[DFT-r2SCAN] Al3As5Ga3Sb (P3m1, trigonal), +2% biaxial strain in the (0001) plane, other dimensions held: energy relative to the unstrained cell = 9.996 meV/atom, mean in-plane stress, positive in tension = 3.214 GPa